With LAK with a full core hole on r²SCAN geometries, we obtain for an O atom (neighbours Ga at 1.91 Å (which has 4 O), Ga at 1.92 Å (4 O), In at 2.26 Å (5 O); 1.64 Å from the defect) at an O vacancy (charge +2; the missing O was bonded to 3 Ga; nearest metals Ga at 1.9 Å, Ga at 2.1 Å, Ga at 2.4 Å, Ga at 3.1 Å and In at 3.3 Å) in amorphous ternary oxide containing indium and gallium in a mole ratio of 1 to 2 (smeared by 1 eV, energy axis anchored to the peak position measured for ZnO) (remark: not checked against measurements; a learned potential made the glass) an O K-edge XAS peak cross-section (1st of 4 peaks) of 1.51 Mb, an O K-edge XAS peak cross-section (peak 2 of 4) of 0.77 Mb, a maximum cross-section of the 3rd of 4 peaks in the O K-edge absorption spectrum of 0.36 Mb and an O K-edge XAS peak cross-section (peak 4 of 4) of 0.43 Mb.

With PBEsol on HSE06 geometries, we obtain for a complex of Al substituting for Hf and Nb substituting for Hf in monoclinic HfO<sub>2</sub> in P2<sub>1</sub>/c (charge +1, spin 1/2, about C1 symmetry, nucleus: Hf with 7 O at 2.03 to 2.32 Å, 2.32 Å from the atom with the most spin) (remark: a lower, rearranged state exists) a Voronoi spin population of the atom of -0.009 electrons.